Computed values

Formula & Space group & System & Method & Remark & Specific surface energy [J/m2] \\
\hline
Sc$_{3}$BiTe$_{2}$ (001) & Immm & 12.4 Å slab & PET-OMat-S (machine-learned potential) & - & 0.57 \\
Cd2Hg2ZnS5 & Cm & (010) surface, 8.1 Å film & PET-OMAD-S (machine-learned potential) & - & 0.33 \\
Cs2HgF4 & I4/mmm & (001) surface, 21.4 Å film & WC & doubtful: it includes the strain energy of another functional's geometry & 0.17 \\
NaScS$_{2}$ (11$\bar{2}$0) & R$\bar{3}$m & 5.6 Å slab & r²SCAN+rVV10 & - & 1.09 \\
ScCuGe (10$\bar{1}$0) & P$\bar{6}$2m & 11.1 Å slab & r2SCAN meta-GGA & - & 1.78 \\
V$_{4}$Al$_{3}$ (100) & I4/mmm & 4.7 Å slab & SevenNet-l3i5 (machine-learned potential) & - & 2.07 \\
BaCaCdPAs (110) & Cmc2$_{1}$ & 12.7 Å slab & HSE06 hybrid DFT & doubtful: it includes the strain energy of another functional's geometry & 0.87 \\
CaP$_{4}$ (010) & P2$_{1}$/c & 12.9 Å slab & PET-OMAD-S+D3(BJ) (machine-learned potential) & - & 1.12 \\
Li$_{4}$SrBi$_{2}$ (10$\bar{1}$0) & R$\bar{3}$m & 4.1 Å slab & GGA-PBEsol & - & 0.69 \\
Sc$_{5}$Pt$_{4}$Sn (110) & P4/mmm & 9.2 Å slab & HSE06 hybrid DFT & doubtful: it includes the strain energy of another functional's geometry & 1.04 \\
BaCaPb & P4/nmm & (001) surface, 8.4 Å film & r²SCAN+rVV10 & doubtful: it includes the strain energy of another functional's geometry & 0.46 \\
Heusler ZrNi$_{2}$Ga (110) & Fm$\bar{3}$m & 6.4 Å slab & r2SCAN meta-GGA & - & 1.68 \\
Au$_{8}$In (100) & C2/m & 17.2 Å slab & DFT-LDA & doubtful: it includes the strain energy of another functional's geometry & 1.64 \\
CsC$_{2}$N$_{5}$ (001) & C2/c & 12.0 Å slab & r²SCAN+SOC & doubtful: it includes the strain energy of another functional's geometry & 0.08 \\
Pb3S2Se & Immm & (010) surface, 12.0 Å film & r2SCAN meta-GGA & - & 0.17 \\
cesium hexachlorocerate(IV) & P$\bar{3}$m1 & (0001) face, 18.0 Å slab & r2SCAN meta-GGA & - & 0.08 \\
BaPt4Si4 & I4/m & (100) surface, 8.4 Å film & r2SCAN meta-GGA & - & 1.27 \\
Sc2Cu2Zn3 & C2/m & (100) surface, 8.3 Å film & HSE12s & doubtful: it includes the strain energy of another functional's geometry & 1.38 \\
La$_{3}$IrNi$_{2}$Sn$_{3}$ (10$\bar{1}$0) & P$\bar{6}$2m & 12.8 Å slab & HSE06 hybrid DFT & doubtful: it includes the strain energy of another functional's geometry & 1.11 \\
trirutile WV$_{2}$O$_{6}$ (100) & - & 7.0 Å slab & HSE12s & doubtful: it includes the strain energy of another functional's geometry & 1.44 \\
K$_{2}$TlBr$_{3}$ (010) & Immm & 9.8 Å slab & GGA-PBEsol & - & 0.11 \\
Zr4CuAs & P4/mcc & (101) surface, 8.3 Å film & HSE06 hybrid DFT & doubtful: it includes the strain energy of another functional's geometry & 1.72 \\
WIr$_{2}$Ga (110) & P4/mmm & 4.0 Å slab & r2SCAN meta-GGA & - & 2.65 \\
Pd2GeSi & P21 & (100) surface, 14.8 Å film & BLYP & doubtful: it includes the strain energy of another functional's geometry & 0.11 \\